Compound  Space group  Case  Method  Remark  Vertical emission energy for radiative capture of an electron by the defect in charge state -2 [eV]  Vertical optical transition energy for electron ionization at q = -3 [eV]
monoclinic HfO2  P2_1/c, no. 14  Cu at the Hf position, net spin moment: 1 μB for charge -2, 0 μB for charge -3  DD-r²SCAN  such values missed their lab check  0.45  2.69